First-principles data

amorphous oxide of Ga and Zn in the atomic ratio 5:1, Ga atom (neighbours O at 1.81, 1.84, 1.86 and 1.94 Å; nearest metal Ga at 3.06 Å; 3.1 Å from the defect) at an O vacancy (charge +1; the missing O was bonded to 2 Ga and 2 Zn; nearest metals Ga at 2.0 Å, Ga at 2.1 Å, Zn at 2.5 Å, Zn at 2.7 Å and Ga at 3.1 Å)
functional: HSE06 on r2SCAN geometries
remark: not checked against measurements; a learned potential made the glass; this method's Ga and In couplings were 30 to 70% too small in two measured radicals; the isotropic part lacks core polarization; this form is never the stable one in HSE06
isotropic hyperfine coupling a_iso of gallium-69: 116 MHz
⁶⁹Ga principal hyperfine coupling (smallest in magnitude): 113 MHz
intermediate-magnitude principal value of the ⁶⁹Ga hyperfine tensor: 114 MHz
principal value of A(⁶⁹Ga) with the largest magnitude: 122 MHz

Ga2O3 in the amorphous phase, Ga atom (neighbours O at 1.82, 1.84, 1.89 and 1.91 Å; H at 1.79 Å; nearest metal Ga at 3.05 Å; 1.79 Å from the defect) at interstitial H (charge 0; as H on metal; nearest metals Ga at 1.8 Å, Ga at 2.5 Å, Ga at 2.5 Å, Ga at 2.8 Å and Ga at 3.0 Å)
functional: HSE06 on r2SCAN geometries
remark: a learned potential made the glass; this method's Ga and In couplings were 30 to 70% too small in two measured radicals; the isotropic part lacks core polarization; this form is never the stable one in HSE06
isotropic hyperfine coupling a_iso of gallium-69: -210 MHz
⁶⁹Ga principal hyperfine coupling (smallest in magnitude): -176 MHz
intermediate-magnitude principal value of the ⁶⁹Ga hyperfine tensor: -224 MHz
principal value of A(⁶⁹Ga) with the largest magnitude: -230 MHz

non-crystalline In–Ga–Zn oxide with [In]:[Ga]:[Zn] = 1:3:2, Ga atom (neighbours O at 1.80, 1.83, 1.87 and 1.91 Å; nearest metal Zn at 3.05 Å; 4.17 Å from the defect) at an O vacancy (charge +1; the missing O was bonded to 1 In, 1 Ga and 1 Zn; nearest metals Ga at 1.7 Å, Zn at 2.0 Å, In at 2.5 Å, Ga at 3.1 Å and In at 3.5 Å)
functional: HSE06 on r2SCAN geometries
remark: not checked against measurements; a learned potential made the glass; this method's Ga and In couplings were 30 to 70% too small in two measured radicals; the isotropic part lacks core polarization; this form is never the stable one in HSE06
isotropic hyperfine coupling a_iso of gallium-69: 51.4 MHz
⁶⁹Ga principal hyperfine coupling (smallest in magnitude): 47.3 MHz
intermediate-magnitude principal value of the ⁶⁹Ga hyperfine tensor: 47.5 MHz
principal value of A(⁶⁹Ga) with the largest magnitude: 59.3 MHz

amorphous InGaZnO4 (cooled at 3 K/ps), Ga atom (neighbours O at 1.82, 1.87 and 1.90 Å; nearest metal Zn at 3.06 Å; 1.62 Å from the defect) with the most spin in its sphere at an O vacancy (charge +1; the missing O was bonded to 1 In, 1 Ga and 2 Zn; nearest metals Ga at 1.6 Å, In at 2.1 Å, Zn at 2.5 Å, Zn at 2.5 Å and Zn at 3.7 Å)
functional: HSE06 on r2SCAN geometries
remark: not checked against measurements; a learned potential made the glass; this method's Ga and In couplings were 30 to 70% too small in two measured radicals; the isotropic part lacks core polarization; this form is never the stable one in HSE06
isotropic hyperfine coupling a_iso of gallium-69: 2320 MHz
⁶⁹Ga principal hyperfine coupling (smallest in magnitude): 2245 MHz
intermediate-magnitude principal value of the ⁶⁹Ga hyperfine tensor: 2248 MHz
principal value of A(⁶⁹Ga) with the largest magnitude: 2467 MHz